{"compound": "clean RuAl(110)", "system": "surface Ru atom (bonded to H, 6 Al and 4 Ru; 0.1 Å above the adsorbate-free surface's top heavy atom; one of 2 alike) beside adsorbed atomic H, surface concentration Γ = 1.00 nm⁻²", "method": "r2SCAN ΔSCF on r2SCAN+rVV10 geometries", "remark": "its lab check passed, but had no case like this", "ΔEB(Ru 3d5/2) relative to the substrate line [eV]": -0.04, "initial-state component of the Ru 3d5/2 binding energy shift with respect to the substrate line [eV]": 0.07, "final-state (screening) contribution to the Ru 3d5/2 binding energy shift from the substrate line [eV]": -0.11}